Mg3SSe2 [P3m1]
functional: MACE-MPA-0 (machine-learned potential)
lowest q = 0 optical phonon frequency ν_opt (minus sign if imaginary): 35.53 cm-1

hexagonal GeSb4Te7 [P-3m1], +2.4% uniaxial strain along [1-100], other dimensions held
functional: DFT (LDA)
remark: without LO-TO splitting
highest optical phonon frequency at Γ: 167 cm-1

ordered Zn0.25Mg0.75Se0.25Te0.25S0.5 [Pmm2, #25]
functional: DFT-PBEsol
ε_s: 8

Ag2SiS3 [Cc], -2% uniaxial strain along [010]
functional: AM05
V/N: 21 Å3/atom

BAl2P3 [Immm]
functional: HSE03
near-Fermi-level density of states (DOS, window half-width ≈ 0.2 eV): 0.301 states/eV per atom

CsBaSb [P4/nmm, #129]
functional: DFT-PBEsol
remark: doubtful
ε_s: 10

ReMoS3Te [P3m1, #156], under an applied pressure of 1.5 GPa
functional: rVV10
near-Fermi-level density of states (DOS, window half-width ≈ 0.2 eV): 0.393 states/eV per atom

TaV2W2Mo [Amm2]
functional: PET-OMAD-S (machine-learned potential)
Hill shear modulus: 73.97 GPa
VRH-averaged elastic modulus E: 200.2 GPa
VRH Poisson's ratio: 0.353
isotropic aggregate V_P: 4.874 km s⁻¹
isotropic aggregate V_S: 2.323 km s⁻¹
Debye temperature from elastic wave velocities: 314.9 K

CoCuAl [P4/nmm]
functional: SevenNet-0 (machine-learned potential)
formation energy per atom: -0.3 eV atom⁻¹

Ti3MoIr2 [Cmmm, #65]
functional: DFT-PBEsol
computed VBM–CBM gap: 0.0 eV

AgCuCdSiSe4 [I-4]
functional: vdW-DF3-opt1
remark: doubtful: it includes the strain energy of another functional's geometry
formation energy per atom: -0.3 eV atom⁻¹

Ti6CuSn2 [P-62m, #189]
functional: DFT-PBEsol
formation energy per atom: -0.3 eV atom⁻¹

Cr3WSi8 [C222, #21]
functional: LAK
near-Fermi-level density of states (DOS, window half-width ≈ 0.4 eV): 0.247 states/eV per atom

AgCdIrH6 [F-43m, #216]
functional: DFT-HSE06
formation energy per atom: 0.0 eV atom⁻¹

Cs2K2AuCl3 [P4/mmm, #123]
functional: DFT-HSE06
ω_max(Γ) of the simulation cell: 123.8 cm-1
ΔE_mix vs. Pm-3m K4AuCl3 and Pm-3m Cs4AuCl3: 27.35 meV atom⁻¹

ordered WIn0.5Ga0.5O4 [Imm2, #44], under an applied pressure of 3 GPa
functional: DFT-r2SCAN
lowest q = 0 optical phonon frequency ν_opt (minus sign if imaginary): 87.68 cm-1